Computed values

trigonal MoSiGe [P3$_2$12], ε$_{biax}$ = +1.5% in the (0001) plane, all other strains zero | DFT-HSE06 | calculated minimum vertical band gap: 0.870 eV | E(ε) − E(0): 8.875 meV per atom | mean in-plane stress (negative in compression): 6.501 GPa
tetragonal NiPtAl$_2$ [P4/mmm], under uniaxial strain of -0.8% in the [001] direction | DFT-r2SCAN | average lateral strain: 0.344 %